DFT results

Pb3C2Ge (#8); GGA-PBE; density of states within about 0.4 eV of the Fermi energy 0.183 states/eV per atom
Fe9Pt2Ni (#123); GGA-PBEsol; density of states within about 0.4 eV of the Fermi energy 0.954 states/eV per atom; spin polarisation of the electronic states near the Fermi level -53.29 %; maximum local spin moment 2.819 μB
C5Si11 (Pm); r²SCAN; density of states within about 0.4 eV of the Fermi energy 0.201 states/eV per atom
Te2MoO9 (#123); GGA-PBE; density of states within about 0.4 eV of the Fermi energy 0.184 states/eV per atom
Li8IrO6 (#148), under an applied pressure of 2.5 GPa; r²SCAN; density of states within about 0.4 eV of the Fermi energy 0.247 states/eV per atom; spin polarisation of the electronic states near the Fermi level -54.00 %; maximum local spin moment 0.675 μB
TaW3S8 (#8), +1% biaxial strain parallel to (100); GGA-PBE (remark: doubtful); density of states within about 0.4 eV of the Fermi energy 0.221 states/eV per atom
Hf3Mo3CN5 (#10); GGA-PBE; density of states within about 0.4 eV of the Fermi energy 0.397 states/eV per atom
Ge7C (#156); WC; density of states within about 0.4 eV of the Fermi energy 0.114 states/eV per atom
Ga2NAs (#6), at the lattice parameters of Ga2NP; PBEsol+D3(BJ); density of states within about 0.4 eV of the Fermi energy 0.083 states/eV per atom
CaTi4O8 (#166); vdW-DF; density of states within about 0.4 eV of the Fermi energy 0.484 states/eV per atom
Sn2GeC5 (#156); r²SCAN+rVV10; density of states within about 0.4 eV of the Fermi energy 0.125 states/eV per atom
Mo3ReS8 (P-6m2), +1% uniaxial strain along [11-20]; LDA; density of states within about 0.4 eV of the Fermi energy 0.259 states/eV per atom
RuCoNi2Si8 (#166), +2.4% biaxial strain parallel to (11-20); GGA-PBE; density of states within about 0.4 eV of the Fermi energy 0.299 states/eV per atom; E_strain 10.45 meV atom⁻¹; ⟨σ∥⟩ (tension positive) 4.830 GPa
TiVMo2N4 (#187), under +2.25% shear between [11-20] and [0001]; GGA-PBEsol; density of states within about 0.4 eV of the Fermi energy 0.377 states/eV per atom; E_strain 3.089 meV atom⁻¹; σ_shear 4.725 GPa
NbWTi2O8 (#44); GGA-PBE; density of states within about 0.4 eV of the Fermi energy 0.596 states/eV per atom
CdGeS2 (#140); GGA-PBE; density of states within about 0.4 eV of the Fermi energy 0.277 states/eV per atom